Simulation summary

PBEsol gives the La-Re-In compound LaReIn5 [P4/mmm, #123] a reflectivity at 589 nm of 53.58 %, a real refractive index (589 nm) of 3.793, a 589 nm extinction coefficient of 3.116, a real refractive index (193 nm) of 0.922 and a 193 nm extinction coefficient of 2.472.
PBEsol predicts that Hf6Ga2C [P4/mmm] has a reflectivity at 589 nm of 49.81 %, a real refractive index (589 nm) of 3.810, a real refractive index (193 nm) of 1.371 and a 193 nm extinction coefficient of 2.267.
r2SCAN predicts that Cr3Si-type Nb3Si (+2.4% biaxial strain in the (111) plane) has a reflectivity at 589 nm of 57.84 %, a real refractive index (589 nm) of 3.855, a 589 nm extinction coefficient of 3.606, a real refractive index (193 nm) of 1.917 and a 193 nm extinction coefficient of 2.489.
HSE06+BSE gives sodium copper selenide (NaCuSe) [Cmme, #67] (-2% biaxial strain in the (001) plane) a reflectivity at 589 nm of 18.75 % and a real refractive index (589 nm) of 2.527.
PBEsol predicts that stannite-type copper cadmium tin selenide has a reflectivity at 589 nm of 28.14 %, a real refractive index (589 nm) of 3.013, a 589 nm extinction coefficient of 0.817, a real refractive index (193 nm) of 1.794 and a 193 nm extinction coefficient of 2.107.
PBEsol predicts that Ti6Bi2P [P-62m] has a reflectivity at 589 nm of 49.23 %, a real refractive index (589 nm) of 2.968, a 589 nm extinction coefficient of 2.764, a real refractive index (193 nm) of 1.430 and a 193 nm extinction coefficient of 2.524.
r2SCAN gives barium vanadium oxide (BaV4O6) [P4/mmm, #123] (on the lattice of BaNb4O6) (remark: doubtful) a reflectivity at 589 nm of 31.50 %, a real refractive index (589 nm) of 2.606, a 589 nm extinction coefficient of 1.488, a real refractive index (193 nm) of 1.949 and a 193 nm extinction coefficient of 1.117.
SCAN gives silver cadmium gallium oxide (AgCd2GaO4) [Fmm2, #42] a reflectivity at 589 nm of 13.56 %, a real refractive index (589 nm) of 2.046, a 589 nm extinction coefficient of 0.436, a real refractive index (193 nm) of 1.911 and a 193 nm extinction coefficient of 0.592.
PBEsol predicts that face-centered tetragonal indium has a reflectivity at 589 nm of 88.70 %, a real refractive index (589 nm) of 1.167, a 589 nm extinction coefficient of 6.050, a real refractive index (193 nm) of 0.113 and a 193 nm extinction coefficient of 1.793. Measurements on it find a refractive index of 1.76 (at 1000 nm).
PBEsol gives Ta2TiWCo8 [P-4m2] (remark: doubtful: two programs disagree under PBEsol) a reflectivity at 589 nm of 62.53 %, a 589 nm extinction coefficient of 3.922 and a 193 nm extinction coefficient of 2.521.
PBEsol gives indium gallium antimonide (In2GaSb3) [C2/m, #12] a reflectivity at 589 nm of 78.70 %, a real refractive index (589 nm) of 2.735, a 589 nm extinction coefficient of 6.117, a real refractive index (193 nm) of 0.507 and a 193 nm extinction coefficient of 2.222.
r2SCAN+D3(BJ) predicts that B1 Te1 [P-3m1, #164] (on the lattice of BSe) has a reflectivity at 589 nm of 30.10 %, a real refractive index (589 nm) of 3.431, a 589 nm extinction coefficient of 0.003, a real refractive index (193 nm) of 2.127 and a 193 nm extinction coefficient of 2.896.